Simulation summary

* C16H28N2O5S in P1, No. 1: HSE theoretical bandgap energy 6.2 eV
* Zn2HgTl3F9 in P-3m1, No. 164: r²SCAN theoretical bandgap energy 3.6 eV
* InScPbBr6 in P312, No. 149: HSE theoretical bandgap energy 3.3 eV
* NdP5 in P21/m: HSE (remark: 4f levels left out) theoretical bandgap energy 0.6 eV
* Tb2O5C in Cmcm, No. 63: r²SCAN (remark: 4f levels left out) theoretical bandgap energy 4.8 eV
* NbBiO4 in C2, No. 5: HSE theoretical bandgap energy 3.7 eV; vs experiment: NbBiO4 (phase not stated): band gap 2.6 eV
* HfMnCuS4 in Imma, No. 74: HSE theoretical bandgap energy 0.4 eV
* C16H20Cl2N4O4 in C2: HSE theoretical bandgap energy 4.5 eV
* TaNb(PO4)3 in R3c: r²SCAN theoretical bandgap energy 0.3 eV
* NiP2TeO8 in P-1, No. 2: HSE theoretical bandgap energy 4.8 eV
* AgK2PSe4 in Fddd, No. 70: HSE theoretical bandgap energy 2.3 eV
* Y3SeBr7 in P3m1: HSE theoretical bandgap energy 4.0 eV
* Tm2HoK3S6 in C2/m, No. 12: r²SCAN+rVV10 (remark: 4f levels left out) theoretical bandgap energy 2.7 eV
* RbNaSiF6 in P312: HSE theoretical bandgap energy 9.0 eV
* NpNi2Na2S4 in C2/m, No. 12: r²SCAN theoretical bandgap energy 0.5 eV
* Li2Bi(CO3)(PO4) in P21: HSE theoretical bandgap energy 5.2 eV
* ZnSi2P3 in Imm2, No. 44: r²SCAN theoretical bandgap energy 0.0 eV
* Ni7GdO12 in Im-3, No. 204: HSE theoretical bandgap energy 0.0 eV
* FrCm(SeO4)2 in P-3, No. 147: r²SCAN theoretical bandgap energy 4.0 eV
* CrInNa2S4 in P2/m, No. 10: HSE theoretical bandgap energy 2.5 eV
* NiRu in Pmmn: HSE theoretical bandgap energy 0.0 eV
* La6Sb2Te3S in C2/m, No. 12: HSE theoretical bandgap energy 0.0 eV
* Hf3Gd4O12 in P-1, No. 2: HSE theoretical bandgap energy 6.1 eV
* Sn2TeI2 in R-3m, No. 166: HSE theoretical bandgap energy 1.2 eV